Computed values

We ran r²SCAN ΔSCF on r²SCAN+rVV10 geometries on a surface O atom (bonded to 3 Zn, and to Ga of the adsorbate; level with the adsorbate-free surface's top heavy atom) beside the adsorbed product of the step O-H* + GaMe3 → O-GaMe2* + CH4 on hydroxylated wurtzite ZnO(0001), with 5.6 bridging OH per nm² (coverage 0.92 per nm²) (remark: its lab check passed, but had no case like this; the slab has an unscreened polarization field; the product may have lower forms) and found that its O 1s final-state shift vs. the substrate line is 0.03 eV.